First-principles data

Calculations on C8H8O2Te2 (P-1) with HLE17 yield a calculated smallest direct gap of 0.556 eV.
Calculations on Co3Cu3Sn2 (Pmmm) (under uniaxial strain of -1% in the [010] direction) with MACE-MPA-0 (machine-learned potential) yield an energy relative to the unstrained cell of 0.312 meV/atom and a uniaxial stress, positive in tension of -0.749 GPa.
With PET-OMAD-S+D3(BJ) (machine-learned potential), we obtain for Si2HCl5 (P21/c) a volume of 24.3 Å³ per atom.
With vdW-DF-C09, we obtain for ordered Ti5Ta0.5Nb0.5 (C2/m) a density of states within about 0.4 eV of the Fermi level of 1.587 states/eV per atom.